Calculated properties

With DFT (r2SCAN), we obtain for the tetragonal Al$_{2}$Zn$_{2}$Sr (100) surface (space group #139) (4.2-Å-thick slab) (remark: doubtful) a N(E) within ~0.2 eV of E$_{F}$ of 0.672 states/eV per atom.
With r2SCAN+rVV10, we obtain for the tetragonal AgHfGe$_{2}$ (101) surface (space group #129) (7.1-Å-thick slab) a N(E) within ~0.2 eV of E$_{F}$ of 0.410 states/eV per atom.
With DFT (LDA), we obtain for a slab model of the (110) surface of ZnAu$_{2}$Y$_{3}$ (thickness ≈ 13 Å, Ag substituted for the outermost Au) a N(E) within ~0.2 eV of E$_{F}$ of 0.874 states/eV per atom.
Calculations on the tetragonal Ag$_{8}$Rh (110) surface (space group #139) (12.0-Å-thick slab) with DFT (PBEsol) yield a N(E) within ~0.2 eV of E$_{F}$ of 0.407 states/eV per atom.
Calculations on the (001) surface of MoNi2 (space group I4/mmm) (21.5 Å film) with DFT (r2SCAN) yield a N(E) within ~0.2 eV of E$_{F}$ of 0.987 states/eV per atom.
Calculations on orthorhombic Pd$_{2}$MgCa$_{2}$ (space group #71) with r2SCAN+rVV10 yield a N(E) within ~0.2 eV of E$_{F}$ of 0.405 states/eV per atom.
Calculations on the rhombohedral La$_{5}$NS$_{4}$ (010) surface (space group #166) (7.9-Å-thick slab) with DFT (PBEsol) yield a N(E) within ~0.2 eV of E$_{F}$ of 0.623 states/eV per atom.
With HISS, we obtain for Ta5Fe (space group P4/mmm) a N(E) within ~0.2 eV of E$_{F}$ of 0.680 states/eV per atom, a spin polarisation near the Fermi level of 6.64 % and a maximum local spin moment of 2.358 μB.
With DFT (LDA), we obtain for the hexagonal Al$_{2}$Sr (11$\bar{2}$0) surface (space group #191) (6.9-Å-thick slab) a N(E) within ~0.2 eV of E$_{F}$ of 0.880 states/eV per atom.
Calculations on the (10-10) surface of PtTe (space group P63/mmc) (3.7 Å film) with DFT (r2SCAN) yield a N(E) within ~0.2 eV of E$_{F}$ of 0.331 states/eV per atom.
Calculations on a (101) film of CaY4Pt5 (about 10 Å thick ({510} on the underlying cubic axes)) with hybrid DFT (HSE06) yield a N(E) within ~0.2 eV of E$_{F}$ of 0.435 states/eV per atom.
With DFT (PBEsol), we obtain for the tetragonal InPd$_{2}$Hf (110) surface (space group #123) (9.5-Å-thick slab) a N(E) within ~0.2 eV of E$_{F}$ of 0.544 states/eV per atom.
With hybrid DFT (HSE06), we obtain for the monoclinic InGeTe$_{3}$ (010) surface (space group #11) (4.2-Å-thick slab) a N(E) within ~0.2 eV of E$_{F}$ of 0.186 states/eV per atom.
Calculations on orthorhombic Ti$_{3}$SiO (space group #63) with DFT (LDA) yield a N(E) within ~0.2 eV of E$_{F}$ of 0.459 states/eV per atom.
With WC, we obtain for tetragonal Ga$_{4}$Co$_{3}$Mn (space group #123) a N(E) within ~0.2 eV of E$_{F}$ of 0.420 states/eV per atom, a spin polarisation near the Fermi level of 0.47 % and a maximum local spin moment of 2.511 μB.
With DFT (PBEsol), we obtain for the (101) surface of Ru2PtAl3 (space group P4/mmm) (5.7 Å film) (remark: doubtful) a N(E) within ~0.2 eV of E$_{F}$ of 0.707 states/eV per atom.
Calculations on the tetragonal AgPtY$_{2}$ (110) surface (space group #123) (5.0-Å-thick slab) with hybrid DFT (HSE06) (remark: doubtful) yield a N(E) within ~0.2 eV of E$_{F}$ of 0.747 states/eV per atom.
Calculations on the (100) surface of YRh2As2 (space group P4/nmm) (4.2 Å film) with DFT (PBEsol) yield a N(E) within ~0.2 eV of E$_{F}$ of 0.820 states/eV per atom.
With DFT (r2SCAN), we obtain for the tetragonal GaAg$_{8}$ (110) surface (space group #139) (12.1-Å-thick slab) a N(E) within ~0.2 eV of E$_{F}$ of 0.306 states/eV per atom.
With optPBE-vdW, we obtain for monoclinic Au$_{5}$Ta (space group #12) a N(E) within ~0.2 eV of E$_{F}$ of 0.465 states/eV per atom.
Calculations on monoclinic ordered Ga$_{0.7}$Al$_{0.3}$ (space group #12) with SOGGA yield a N(E) within ~0.2 eV of E$_{F}$ of 0.372 states/eV per atom.
With rVV10, we obtain for the (101) surface of Mg2Au3Bi (space group P4/mmm) (15.8 Å film) a N(E) within ~0.2 eV of E$_{F}$ of 0.391 states/eV per atom.
Calculations on the orthorhombic Al$_{2}$GaAuLa (100) surface (space group #44) (6.5-Å-thick slab) with SCAN+rVV10 (remark: doubtful) yield a N(E) within ~0.2 eV of E$_{F}$ of 0.457 states/eV per atom.
With DFT (r2SCAN), we obtain for the orthorhombic InBa$_{2}$ (010) surface (space group #62) (8.8-Å-thick slab) a N(E) within ~0.2 eV of E$_{F}$ of 1.132 states/eV per atom.
Calculations on the monoclinic NiW$_{2}$P$_{3}$ (100) surface (space group #12) (18.2-Å-thick slab) with DFT (r2SCAN) yield a N(E) within ~0.2 eV of E$_{F}$ of 0.472 states/eV per atom.
Calculations on Sn3CuO4 (space group Amm2) with rVV10 yield a N(E) within ~0.2 eV of E$_{F}$ of 0.195 states/eV per atom.
With hybrid DFT (HSE06), we obtain for the monoclinic PtIrGe$_{2}$ (001) surface (space group #11) (18.6-Å-thick slab) a N(E) within ~0.2 eV of E$_{F}$ of 0.232 states/eV per atom.
With hybrid DFT (HSE06), we obtain for the (101) surface of La4YGa5 (space group P4/mmm) (10.8 Å film) a N(E) within ~0.2 eV of E$_{F}$ of 0.596 states/eV per atom.
With DFT (PBEsol), we obtain for the orthorhombic Zn$_{2}$AgPd$_{6}$ (010) surface (space group #69) (10.9-Å-thick slab) a N(E) within ~0.2 eV of E$_{F}$ of 0.532 states/eV per atom.
Calculations on the rhombohedral Pd$_{2}$MgSr (11$\bar{2}$0) surface (space group #166) (6.8-Å-thick slab) with DFT (r2SCAN) yield a N(E) within ~0.2 eV of E$_{F}$ of 0.482 states/eV per atom.
Calculations on TiPdGe (space group P63mc) with DFT (PBEsol) yield a N(E) within ~0.2 eV of E$_{F}$ of 0.402 states/eV per atom.
Calculations on the (110) surface of CaMgAu2 (space group P4/mmm) (4.8 Å film) with DFT (PBEsol) (remark: doubtful) yield a N(E) within ~0.2 eV of E$_{F}$ of 0.669 states/eV per atom.